Task: estimate the HSE06 result for bromine replacing oxygen (BrO) in HZO (P-1) (chemically ordered alloy, 2i lattice site, neighbour shell of 1 Hf, 2 Zr and 1 O with mean radius 2.20 Å) (remark: the host's gap may be too narrow; this method missed its lab check).
Answer: ε(1+/0) − E_v 4.90 eV and E_c − ε(1+/0) 0.55 eV

Task: estimate the r2SCAN result for the aluminum-fluorine pair (AlHf–FO) in hafnia (Pca21) (minimum-energy configuration at every charge state) (remark: its two charges lie on unlike sites or axes; not checked against measurements).
Answer: ε(0/2-) − E_v 4.74 eV, pressure dependence of the (0/-2) level above E_V, d(E_T − E_V)/dP -2 meV/GPa and d(E_C − E_T)/dp, 0/-2 level 13 meV/GPa

Q: What does DD-RSH-CAM give for chromium in an interstitial position (Cr_{i}) in gallium(III) phosphide (remark: a lower state may be missing; a less sure level; may be too deep; less sure for a partly filled d or f shell; this method missed its lab check)?
A: The ε(1+/0) − E_v is 2.26 eV and the E_c − ε(1+/0) is 0.05 eV.

Q: What does DD-RSH-CAM give for aluminum replacing silicon (AlSi) in beta-silicon nitride (P63/m) (remark: this method missed its lab check)?
A: The ε(0/1-) − E_v is 1.33 eV and the E_c − ε(0/1-) is 5.55 eV.